First-principles data

[r²SCAN] HgLiRbSe2 in I-4m2: calculated VBM–CBM gap = 1.13 eV
[PET-MAD-S 1.6 (machine-learned potential)] Sn3CuAu4 in Pmm2: bulk modulus B0 = 85 GPa